Computed values

K3InPu2S6 (C2/m); r2SCAN+rVV10; nearest neighbours (In–S) 2.70 Å; nearest neighbours (Pu–S) 2.81 Å; nearest neighbours (K–S) 3.15 Å
Sr2Pt6SiSb (C2/m); r²SCAN; volume 21.6 Å³ per atom
FeGa2Se4 (I-4); r²SCAN; band centre from the valence band top (filled shells, Se 4p) -3.16 eV
Hf3IrPd2Al3 (P-62m); r²SCAN; volume 17.3 Å³ per atom
Sr2ZnSi2O7 (P-421m); r²SCAN; gap slope with pressure 42.5 meV/GPa; calculated gap slope with log volume -4.15 eV; calculated least direct gap slope with log volume -4.35 eV; hydrostatic bulk modulus 97.6 GPa
Ca2MgIr3Ge4 (P-4m2); r²SCAN; reflectance (450 nm) 46 %; reflectance (550 nm) 49 %; reflectance (633 nm) 63 %; reflectance (650 nm) 66 %
ZnSnP4O12 (C2/c); r²SCAN; hole mass (at 6° from c) 1.2 m_e; hole mass (along b) 1.7 m_e; hole mass (at 6° from the normal to the bc plane) 2.2 m_e
MnV(P2O7)2 (P1); r2SCAN+U; elastic constant (C45) 17.9 GPa; elastic constant (C46) -3.5 GPa; elastic constant (C56) 1.3 GPa